First-principles data

gaseous c-C5F10, name: decafluorocyclopentane by binary-encounter-Bethe (BEB) theory on G0W0 levels//ωB97X-D3(BJ) (remark: this method missed its lab check) => peak total electron-impact ionization cross section 18.3 Å²
HZO (HfZrO$_{4}$) in Pc, sulfur dopant on an oxygen site (S$_{O}$), on the O sublattice with 2 Hf and 1 Zr neighbours, average bond length 2.11 Å, total magnetization 1 μB for q = +1 and 0 μB for q = 0 by DD-r2SCAN (remark: one charge is never the lowest (negative U)) => transition level above valence band (+1/0) 1.88 eV, transition level below conduction band (+1/0) 4.45 eV
bare hexagonal La2O3(0001), ordered monolayer of the sulfonic acid C6H6O3S (R-SO3H → RSO3* + H*, R = phenyl, H* on a surface anion), 3.74 molecules per nm², 2 per cell by BEEF-vdW on rev-vdW-DF2 geometries (remark: this kind of calculation missed its lab check; such changes were mostly too negative; includes a rearrangement of the surface) => change in work function on coating (the step in the vacuum level, with no band bending) -0.90 eV
zinc-blende InP in F-43m, Cd on In's site next to Cd on In's site, charge -1, spin 1/2, about C2v symmetry, nucleus: In with 4 P at 2.55 to 2.57 Å, 6.4 Å from the atom with the most spin, mean of 2 alike by hybrid DFT (HSE06) (remark: probably depends on the cell's size) => net spin on the atom (in its Voronoi cell) 0.007 electrons, net s spin on the atom (in its PAW sphere) -0.001 electrons, net p spin on the atom (in its PAW sphere) 0.009 electrons, net d spin on the atom (in its PAW sphere) 0.005 electrons
Si(100)-(2×1), with one F on each dimer atom, surface Si atom (bonded to F and 3 Si, and to N of the adsorbate; 1.2 Å below the adsorbate-free surface's top heavy atom) beside intact adsorbed Ti(NMe2)4, coverage 0.85 per nm² by HSE06 ΔSCF on r2SCAN+rVV10 geometries (remark: its lab check passed, but had no case like this; partly dissociated, with a bond stretched by over 18%; at best metastable, as a reacted form is lower) => core-level Si 2p3/2 binding energy (from the vacuum level of the adsorbate-free surface, calibrated to one measured line) 106.94 eV, core-level Si 2p3/2 binding-energy shift (relative to the substrate's own line) 1.22 eV
metallic rhodium (Rh) in Fm-3m, cleavage along a (111) plane doped with Ag at Rh sites, Ag coverage 4.0 atoms nm⁻² or 1 per 4 primitive 1×1 cells, no net cell charge, cleavage through a 2.19 Å interlayer gap by DFT (r2SCAN) (remark: r2SCAN probably overstates the clean faces' magnetism) => rigid separation energy (rigidly separated, far apart) 4.053 J/m²
monoclinic hafnium dioxide in P2$_{1}$/c, carbon dopant on an oxygen site (C$_{O}$), Wyckoff position 4e, coordinated by 3 Hf and 1 O at an average distance of 2.19 Å by DFT (r2SCAN) (remark: the spin is unsure) => unpaired electrons (charge +6) 0.0
polar orthorhombic (Pca21) ZrO$_{2}$ with In on 6.25% of the cation sites and compensating vacancies on 1.56% of the O sites, (001) film, +2% biaxial strain, Zr$_{30}$In$_{2}$O$_{63}$ SQS cell, homogeneous polarization switching via Pbcm with O crossing the cation planes by DFT (r2SCAN) (remark: the same calculation in r2SCAN+rVV10 missed its lab check; real films switch at far lower fields) => intrinsic coercive field from the path's steepest slope (forward) 17.0 MV/cm, intrinsic coercive field from the path's steepest slope (backward) 14.8 MV/cm
Ni(CH$_{2}$CHCH) on nickel-terminated δ-Ni$_{2}$Si(100) (axes b < a < c) with a pre-existing SiCl coverage of 8.6 per nm², surface cell area 1.05 nm² by rev-vdW-DF2 (remark: the layer rearranges into a higher form than its reference, and a lower one may exist; the layer has a lower arrangement that the search missed) => shortest bond from adsorbate Ni to surface Si 2.37 Å, shortest bond from adsorbate Ni to surface Ni 2.40 Å, shortest bond from adsorbate C to surface Si 1.88 Å, shortest bond from adsorbate C to surface Ni 2.11 Å, longest Ni-C bond length within the adsorbate 2.25 Å, longest C-H bond length within the adsorbate 1.10 Å
monoclinic zirconium oxide in P2$_{1}$/c, nitrogen-titanium pair (N$_{O}$–Ti$_{Zr}$), charge +3, on the O site with 3 Zr at 2.05 to 2.16 Å, atom: O with 1 N at 1.46 Å, 1 Ti at 1.98 Å and 2 Zr at 2.43 to 2.75 Å, 1.5 Å from the defect by HSE06 ΔSCF on r2SCAN geometries (remark: such values missed their lab check) => core-level O 1s binding-energy shift (relative to the same site in the perfect crystal) 3.00 eV, core-level O 1s binding-energy shift (relative to the mean over O's sites in the perfect crystal) 2.75 eV
α-quartz SiO2 in P3221, P on Si's site next to P on Si's site, net spin 0 μB at charge +2 and 1 μB at charge +1 by HISS (remark: one charge is never the lowest (negative U); the pair isn't bound at some charges; one vibration describes it poorly; from an extrapolated curve; such barriers missed their lab check, and real ones can be far lower) => classical capture barrier from the configuration-coordinate curves (electron capture at charge +2) 0.05 eV, Marcus capture barrier (electron capture at charge +2) 0.03 eV, Marcus capture barrier (hole capture at charge +1) 0.13 eV
gas-phase abstraction from RhH(CO)$_{4}$ by NH$_{2}$ to form Rh(CO)$_{4}$ and NH$_{3}$ by CCSD(T)//ωB97X-D3(BJ) (remark: the same calculation in ωB97M-V missed its lab check on transition metals' reaction enthalpies) => reaction enthalpy at 298 K -153.9 kJ/mol
polar orthorhombic (Pca21) HfO$_{2}$ with Be on 3.12% of the cation sites and compensating vacancies on 1.56% of the O sites, (111) film, 0% biaxial strain, one Hf$_{31}$BeO$_{63}$ SQS, lowest-barrier unconstrained switching path found, 32 f.u. by DFT (PBEsol) (remark: not checked against measurements) => switching barrier 42.1 meV per formula unit
the reaction Ru(cod)(CO)3* → Ru(CO)3* + cod* on Ru(0001) precovered with 7.5 O per nm², 1.59 nm² cell, cod: 1,5-cyclooctadiene by RPBE//rev-vdW-DF2 (remark: the barrier may be far too high, as the path may not begin at the reactant's lowest pose; only an estimate, as no saddle converged) => energy of the transition state relative to the gas-phase reactant 0.83 eV, energy of the transition state less that on the clean surface, both relative to the gas -0.05 eV
(2×1)-reconstructed Si(001) slab with the remaining surface sites capped by Cl atoms, reaction F* + H* → HF(g) (recombinative desorption) at the two atoms of one dimer (Ge-F and Ge-H), 2.36 nm² supercell by HSE06-D3(BJ)//r2SCAN+rVV10 (remark: its k-points omit Γ, so the gap may be too wide) => calculated gap of the thin slab with its surface states (before the step) 2.30 eV, highest occupied level of the slab (before the step, relative to vacuum) -6.71 eV, lowest unoccupied level of the slab (before the step, relative to vacuum) -4.42 eV, calculated gap of the thin slab with its surface states (at the transition state) 2.27 eV, calculated gap of the thin slab with its surface states (after the step, with any gaseous product gone) 1.65 eV, highest occupied level of the slab (after the step, with any gaseous product gone, relative to vacuum) -6.52 eV
magnesia (MgO) in Fm-3m, boron-gallium pair (B$_{Mg}$–Ga$_{Mg}$), charge 0, Cs symmetry, atom: the defect's B, with 2 O and 1 Ga as neighbours by DFT (r2SCAN) => on-site force constant (stiffest axis, with all other atoms held) 43.9 eV/Å², on-site force constant (middle axis, with all other atoms held) 32.1 eV/Å², on-site force constant (softest axis, with all other atoms held) 12.2 eV/Å²
CH$_{3}$CH$_{2}$CH$_{3}$* → CH$_{3}$CHCH$_{3}$* + H* on Al/Cu-terminated η2-CuAl(001) (axes b < c < a) by rev-vdW-DF2 (remark: not checked against measurements) => reaction energy (each species adsorbed separately) -0.03 eV
Hf(cyclo[CCHCHCHCH])CpCl adsorbed on Hf/N-terminated HfN(100) by rev-vdW-DF2 (remark: this method missed its lab check) => formation energy (against Hf(s), CH4(g), HCl(g) and H2(g)) 5.91 eV
wurtzite Al$_{0.67}$Sc$_{0.33}$N(0001) film sandwiched between two Pt(111) electrodes under short-circuit boundary conditions, 8 cation planes thick, ordered alloy with zigzag chains of the rarer cation, fcc Pt strained to fit the film, abrupt single-domain model, with Ta in place of the metal of the electrode's first plane at its top interface, polarized toward the top interface, planes counted from the interface that the polarization points away from by r2SCAN+rVV10 (remark: not checked against measurements; an electrode reconstructed) => mean cation Bader charge in cation plane 1 2.23 e, mean cation Bader charge in cation plane 2 2.23 e, mean cation Bader charge in cation plane 3 2.23 e, mean cation Bader charge in cation plane 4 2.23 e, mean cation Bader charge in cation plane 5 2.23 e, mean cation Bader charge in cation plane 6 2.23 e
β-Si3N4(0001) with 6.0 NH2 and 6.0 NH per nm², band of the N-H stretch of hydrogen-bonded NH bonded to two Si (the higher in wavenumber of 2 such; one mode per cell) at the reacting site before the step N-H* + N-Hf(NH2)3* → (N)2Hf(NH2)2* + NH3 (earlier: HfCl4 binds at N-H and loses Cl as HCl, then NH3 replaces the grafted group's Cl with NH2, releasing HCl (three times)), 1.5 nm² cell by rev-vdW-DF2 (remark: not checked against measurements) => infrared intensity (per cell, field normal to the surface) 13 km/mol
wurtzite zinc oxide in P6$_{3}$mc, technetium substitutional on zinc, charge +1, spin 2, about Cs symmetry, nucleus: Zn with 4 O at 1.95 to 1.96 Å, 3.41 Å from the atom with the most spin, mean of 2 alike by hybrid DFT (HSE06) (remark: the isotropic part lacks core polarization) => principal ⁶⁷Zn hyperfine value (smallest in size) 2.42 MHz, principal ⁶⁷Zn hyperfine value (middle in size) 2.73 MHz, principal ⁶⁷Zn hyperfine value (largest in size) 3.30 MHz
copper dialuminide (CuAl$_{2}$) in I4/mcm, Mn_Cu-N_i pair, θ phase, supercell of 96 sites, pair separation 3.87 Å, 1 common host neighbour, N coordinated by 4 Al by DFT (r2SCAN) (remark: the functionals find different magnetic states) => magnetic moment of Mn 2.73 μB, magnetic moment of N 0.01 μB
the reaction Co(CH2CHCH2)(CO)3* → Co(CH2CHCH)(CO)3* + H* on Si-terminated CoSi2(111) precovered with 6.1 Co per nm², 1.49 nm² cell by optB88-vdW//rev-vdW-DF2 (remark: the same calculation in rev-vdW-DF2 missed its lab check on clean surfaces' barriers; it binds differently on the clean surface; further bonds break past the saddle) => energy of the transition state less that on the clean surface, both relative to the gas -0.98 eV
silver (111) surface, bare before adsorption, with 27.8 × 10¹⁴ O atoms/cm² adsorbed, reaction H2O(g) → O(surface) + H2(g), 0.86 nm² surface cell by rev-vdW-DF2//r2SCAN+rVV10 (remark: r2SCAN+rVV10 missed its lab check; a rebuilt layer, which a real surface needn't reach; the slab may be too thin) => mean reaction energy (from zero up to this coverage) 2.11 eV
additional Cl atom in a-TiSi, gas-phase Cl$_{2}$ in equilibrium with the half-filled most stable site, ideal-gas approximation, mean over simulation cells by PBEsol on rescaled r2SCAN geometries (remark: not checked against measurements; a site's energy may be too low, if the glass itself settled; a most stable site has a host atom moved to another place, and a lower one may have been missed; a learned potential made the glass) => log10 of the gas pressure in bar (25 °C) -9.1, log10 of the gas pressure in bar (100 °C) -5.4, log10 of the gas pressure in bar (400 °C) 1.0
Si diffusion along the Σ5 (001) twist grain boundary in fcc Al by RPBE (remark: the same calculation in r2SCAN missed its lab check) => activation energy including any defect formation (along [310]) 0.81 eV, activation energy including any defect formation (along [-130]) 0.71 eV, activation energy in the easiest direction minus the bulk's -0.40 eV, activation energy in the easiest direction minus the bulk's, plus the segregation energy -0.60 eV
amorphous In-Ga-Zn-O (In:Ga:Zn = 2:1:2), In atom (bonded to 6 O; 4.00 Å from the defect) at an O vacancy holding one H (charge +1; as H on metal; the missing O was bonded to 3 In and 1 Zn; nearest metals In at 1.8 Å, Zn at 2.0 Å, In at 2.2 Å, Ga at 3.5 Å and Zn at 3.7 Å) by DFT (r2SCAN) (remark: such values missed their lab check, which had only other elements; a learned potential made the glass; includes a lasting rearrangement of the glass) => quadrupole coupling C_Q of ¹¹⁵In -218 MHz, field-gradient asymmetry η 0.39
amorphous In-Ga-Zn-O (In:Ga:Zn = 1:3:6), O atom (neighbours Zn at 1.87 Å (which has 4 O), Zn at 1.97 Å (4 O), Zn at 2.03 Å (4 O), In at 2.23 Å (5 O); 3.72 Å from the defect) at an O vacancy (charge +2; the missing O was bonded to 1 In and 3 Zn; nearest metals Zn at 2.0 Å, Zn at 2.0 Å, In at 2.4 Å, Zn at 2.5 Å and Zn at 2.9 Å) by DFT (r2SCAN) (remark: not checked against measurements; a learned potential made the glass; without the cell's charged background, about 0.2 eV higher per unit of positive charge; with the core hole its sign may differ) => initial-state O 1s binding-energy shift (relative to its element's mean in the defect-free film) 0.30 eV, initial-state O 1s binding-energy shift (relative to the same atom without the defect) 0.78 eV
CaMgSi$_{2}$O$_{6}$ with an amorphous structure, reaction Ca-O + HF → Ca-F + H-O of one molecule with one Ca-O bond, at one 2.29 Å bond picked for a low transition state, with the attacked Ca bonded to 7 O, and the leaving O to 1 Si, 1 Mg and 1 Ca at angles of 93° and 143° to the bond by PBE0-D3(BJ) on r2SCAN+rVV10 geometries (remark: a learned potential made the glass; the molecule falls apart with no barrier) => calculated gap of the cell at Γ (in the product) 6.61 eV
amorphous Ga-Zn-O with Ga:Zn = 5:1, O atom (bonded to 3 Ga; 3.24 Å from the defect) at interstitial H (charge -1; as H on metal; nearest metals Ga at 1.5 Å, Ga at 2.7 Å, Ga at 2.8 Å, Ga at 3.2 Å and Zn at 3.4 Å) by DFT (r2SCAN) (remark: such values missed their lab check; a learned potential made the glass; usually not the lowest form at this charge) => quadrupole coupling C_Q of ¹⁷O 5.88 MHz, field-gradient asymmetry η 0.37
the reaction Ir(C2H4)2(acac)* → Ir(CH3C(O)CC(CH3)O)(C2H4)2* + H* on Ir(211) precovered with 4.4 Al per nm², 1.82 nm² cell, acac: acetylacetonate by optB88-vdW//rev-vdW-DF2 (remark: the same calculation in rev-vdW-DF2 missed its lab check on clean surfaces' barriers; the barrier may be far too high, as the path may not begin at the reactant's lowest pose; the clean surface's value is doubtful) => energy of the transition state less that on the clean surface, both relative to the gas -0.75 eV
4H-silicon carbide, magnesium-carbon pair (Mg$_{Si}$–C$_{i}$), quasi-cubic (k) Si site, total magnetic moment 0 μB for q = +2 and 1 μB for q = +1, metastable configuration for q = +2 by HISS + one-dimensional multiphonon theory with HSE06 coupling (remark: it has rearranged away from the named sites; the same atoms are lower as another defect; such values missed their lab check badly, and real capture can be far faster) => direct multiphonon capture cross-section at 300 K (hole capture at charge +1) 2.7e-17 cm²